Simulation summary

Within DFT-r2SCAN, a (211) slab of orthorhombic MgAgF₅ in Imma, No. 74 is found to have a surface energy of 0.57 J/m².
Within r2SCAN+rVV10, Sr2Bi4Ti5O18 in Aea2 is found to have a formation energy of -2.76 eV per atom.
Within r2SCAN+U, RbCrVO3F3 in P21/m is found to have a shear modulus of 30 GPa and a Young's modulus of 75 GPa.
Within DFT-r2SCAN, rhombohedral Sn₂Ru₇ReSc₆ in R3̄m, No. 166 is found to have a volume of 16.3 Å³ per atom.
monoclinic MoPb₂O₄ in P2₁/c, No. 14 was studied in r2SCAN+U, where its volume equals 17.2 Å³ per atom.
Within DFT-HSE06, CO2 in P42/mnm is found to have a computed least direct gap of 8.80 eV.
Within DFT-r2SCAN, hexagonal NaCl (sodium chloride) in P6₃/mmc, No. 194 is found to have a density of 2.19 g/cm³ and a cohesive energy of 3.26 eV/atom. Experiment gives NaCl (Fm-3m) a cohesive energy of 3.3 eV per atom. Experiment gives NaCl (halite, Fm-3m) a density of 2.16 g/cm³ (298 K).
Within DFT-r2SCAN, cubic GeTe in Fm-3m is found to have a formation energy of 0.00 eV per atom. Experiment gives GeTe (R3m) a formation enthalpy of -33.4 kJ/mol (298 K).